Within HSE06, the N-for-Si substitution in the near-interface region of SiO2 on polar-oriented 4H-SiC (site bound to 4 C in 4H-SiC, 0.6 Å from interface 2, where its (000-1) carbon face meets SiO2) (remark: one site in one model; shallow levels aren't counted; includes a wider rearrangement of the stack) is found to have a trap charge state in equilibrium with EF at Ev of 4H-SiC of 1 e and a lowest-formation-energy charge state at the 4H-SiC conduction band minimum of -1 e.